r2SCAN+rVV10 gives a free-standing (001) film of 2 cation layers cut from monoclinic (P21/c) ZrO2 (with 2 × (O replaced by 2 F) on each face per 27 Å² cell) (remark: not checked against measurements) an out-of-plane distance between metal-ion layers 1 and 2, numbered from each free surface and averaged over the two of 2.644 Å.
r2SCAN+rVV10 gives a free-standing (112) film of 6 cation layers cut from anatase (I41/amd) TiO2 (with 1 H2O taken up on each face per 29 Å² cell) (remark: not checked against measurements) an out-of-plane distance between metal-ion layers 1 and 2, numbered from each free surface and averaged over the two of 2.292 Å, an out-of-plane distance between metal-ion layers 2 and 3, numbered from each free surface and averaged over the two of 2.325 Å and an out-of-plane distance between metal-ion layers 3 and 4, numbered from each free surface and averaged over the two of 2.317 Å.
r2SCAN+rVV10 gives a free-standing HfO$_2$ slab (parent phase: monoclinic P21/c, orientation: (001), cation layers: 6) (2 O adsorbed as peroxide per 26 Å² cell on each surface) (remark: not checked against measurements) an out-of-plane distance between metal-ion layers 1 and 2, numbered from each free surface and averaged over the two of 2.619 Å, an out-of-plane distance between metal-ion layers 2 and 3, numbered from each free surface and averaged over the two of 2.623 Å and an out-of-plane distance between metal-ion layers 3 and 4, numbered from each free surface and averaged over the two of 2.619 Å.
r2SCAN+rVV10 gives a vacuum-separated Hf$_{0.5}$Zr$_{0.5}$O$_2$ (110) slab containing 16 cation planes and constructed from the non-centrosymmetric orthorhombic structure (space group Pca2_1) (P$_s$ along c, interleaved Hf and Zr atomic layers, nothing adsorbed) (remark: not checked against measurements) an out-of-plane distance between metal-ion layers 1 and 2, numbered from each free surface and averaged over the two of 1.304 Å, an out-of-plane distance between metal-ion layers 2 and 3, numbered from each free surface and averaged over the two of 2.217 Å, an out-of-plane distance between metal-ion layers 3 and 4, numbered from each free surface and averaged over the two of 1.506 Å, an out-of-plane distance between metal-ion layers 4 and 5, numbered from each free surface and averaged over the two of 2.094 Å, an out-of-plane distance between metal-ion layers 5 and 6, numbered from each free surface and averaged over the two of 1.562 Å and an out-of-plane distance between metal-ion layers 6 and 7, numbered from each free surface and averaged over the two of 2.066 Å.
r2SCAN+rVV10 predicts that an isolated slab of 8 cation layers cleaved from bulk α-Al$_2$O$_3$ (corundum, R-3c) along the (10-10) plane (pristine surface, indexed using lattice parameters 4.8, 4.8 and 13.0 Å) (remark: not checked against measurements) has an out-of-plane distance between metal-ion layers 1 and 2, numbered from each free surface and averaged over the two of 1.370 Å, an out-of-plane distance between metal-ion layers 2 and 3, numbered from each free surface and averaged over the two of 1.477 Å, an out-of-plane distance between metal-ion layers 3 and 4, numbered from each free surface and averaged over the two of 1.309 Å and an out-of-plane distance between metal-ion layers 4 and 5, numbered from each free surface and averaged over the two of 1.440 Å.
r2SCAN+rVV10 gives a free-standing (010) nanosheet of β-Ga$_2$O$_3$ (C2/m) containing 10 layers of cations (Miller indices referred to a 12.2 × 3.0 × 5.8 Å cell, 4 H$_2$O adsorbed per 69 Å² surface cell on each side) (remark: not checked against measurements) an out-of-plane distance between metal-ion layers 1 and 2, numbered from each free surface and averaged over the two of 1.498 Å, an out-of-plane distance between metal-ion layers 2 and 3, numbered from each free surface and averaged over the two of 1.526 Å, an out-of-plane distance between metal-ion layers 3 and 4, numbered from each free surface and averaged over the two of 1.527 Å, an out-of-plane distance between metal-ion layers 4 and 5, numbered from each free surface and averaged over the two of 1.514 Å and an out-of-plane distance between metal-ion layers 5 and 6, numbered from each free surface and averaged over the two of 1.526 Å.
r2SCAN+rVV10 gives an isolated AlN(0001) slab of 6 cation planes built from the P6_3mc wurtzite phase (2×2 slab model with a 33 Å² cross section, Cl⁻/H⁺ added to the positive/negative side, 4 per side) (remark: not checked against measurements) an out-of-plane distance between metal-ion layers 1 and 2, numbered from the positively poled face of 2.576 Å, an out-of-plane distance between metal-ion layers 2 and 3, numbered from the positively poled face of 2.519 Å, an out-of-plane distance between metal-ion layers 3 and 4, numbered from the positively poled face of 2.520 Å, an out-of-plane distance between metal-ion layers 4 and 5, numbered from the positively poled face of 2.520 Å and an out-of-plane distance between metal-ion layers 5 and 6, numbered from the positively poled face of 2.528 Å.